{"formula": "Ta2Si", "sg": "I4/mcm", "xc": "PBEsol", "N(E) within ~0.4 eV of E_F [states/eV per atom]": 0.594}
{"formula": "rhombohedral ScLuCs2Te4", "sg": "R-3m", "case": "superlattice with a 1 + 1 repeat", "xc": "r2SCAN", "CBM effective mass [m₀]": 0.68}
{"formula": "tetragonal Ga6CdLiCa2", "sg": "P-4m2", "case": "superlattice with a 1 + 1 repeat", "xc": "r2SCAN", "N(E) within ~0.4 eV of E_F [states/eV per atom]": 0.283}
{"formula": "orthorhombic SnZnAsP", "sg": "I212121", "case": "superlattice with a 1 + 1 repeat", "xc": "r2SCAN", "hole effective mass m_h* harmonically averaged over directions [m₀]": 0.138}